Calculations on Nb replacing Mg in MgO (magnesia) in Fm-3m (total magnetization (μB): 0 for q = +3, 1 for q = +2) with HSE06 hybrid DFT yield a configuration coordinate displacement ΔQ for the +3/+2 transition of 1.10 amu^½ Å and a largest atom displacement on changing charge state, +3/+2 of 0.10 Å. Calculations on Nb replacing Al in corundum (aluminium oxide) (total magnetization (μB): 1 for q = +1, 2 for q = 0) with r2SCAN meta-GGA yield a configuration coordinate displacement ΔQ for the +1/0 transition of 1.18 amu^½ Å and a largest atom displacement on changing charge state, +1/0 of 0.10 Å.